Si-doped BaTiO3 perovskite (1 Si replacing Ti per 8 f.u.) (no applied stress, monoclinic Cm) was studied in r²SCAN+rVV10 (remark: not checked against measurements; functionals give different forms of the perovskite cell), where its largest displacement of Ba from its ideal site equals 0.22 Å.